Calculated properties

[r2SCAN+rVV10] rhombohedral Ga2MgSe2S2 (space group R-3m): lattice thermal conductivity along a at 300 K by the Boltzmann equation in r2SCAN = 18.73 W/(m K), lattice thermal conductivity along b at 300 K by the Boltzmann equation in r2SCAN = 18.73 W/(m K), lattice thermal conductivity along c at 300 K by the Boltzmann equation in r2SCAN = 2.38 W/(m K), free path beyond which half of the heat is carried at 300 K by the Boltzmann equation in r2SCAN = 76.9 nm, mean lattice thermal conductivity with one isotope of each element at 300 K by the Boltzmann equation in r2SCAN = 13.85 W/(m K), share of the heat-carrying phonons' scattering that is by four-phonon collisions at 300 K by the Boltzmann equation in r2SCAN = 7.8 %
[DFT (r2SCAN)] tetragonal SnGaCuS4 (space group I-4): lattice thermal conductivity along a at 300 K by the Boltzmann equation in r2SCAN = 8.95 W/(m K), lattice thermal conductivity along b at 300 K by the Boltzmann equation in r2SCAN = 8.95 W/(m K), lattice thermal conductivity along c at 300 K by the Boltzmann equation in r2SCAN = 12.00 W/(m K), free path beyond which half of the heat is carried at 300 K by the Boltzmann equation in r2SCAN = 146.8 nm, mean lattice thermal conductivity with one isotope of each element at 300 K by the Boltzmann equation in r2SCAN = 10.20 W/(m K), share of the heat-carrying phonons' scattering that is by four-phonon collisions at 300 K by the Boltzmann equation in r2SCAN = 16.8 %
[DFT (r2SCAN)] orthorhombic Ac3TlO6 (space group Cmc21): lattice thermal conductivity along a at 300 K by the Boltzmann equation in r2SCAN = 2.45 W/(m K), lattice thermal conductivity along b at 300 K by the Boltzmann equation in r2SCAN = 2.41 W/(m K), lattice thermal conductivity along c at 300 K by the Boltzmann equation in r2SCAN = 3.70 W/(m K), free path beyond which half of the heat is carried at 300 K by the Boltzmann equation in r2SCAN = 54.5 nm, mean lattice thermal conductivity with one isotope of each element at 300 K by the Boltzmann equation in r2SCAN = 2.86 W/(m K), share of the heat-carrying phonons' scattering that is by four-phonon collisions at 300 K by the Boltzmann equation in r2SCAN = 6.7 %
[DFT (r2SCAN)] tetragonal CdCuAgSiSe4 (space group I-4): lattice thermal conductivity along a at 300 K by the Boltzmann equation in r2SCAN = 1.24 W/(m K), lattice thermal conductivity along b at 300 K by the Boltzmann equation in r2SCAN = 1.24 W/(m K), lattice thermal conductivity along c at 300 K by the Boltzmann equation in r2SCAN = 1.01 W/(m K), free path beyond which half of the heat is carried at 300 K by the Boltzmann equation in r2SCAN = 45.9 nm, mean lattice thermal conductivity with one isotope of each element at 300 K by the Boltzmann equation in r2SCAN = 1.17 W/(m K), share of the heat-carrying phonons' scattering that is by four-phonon collisions at 300 K by the Boltzmann equation in r2SCAN = 23.3 %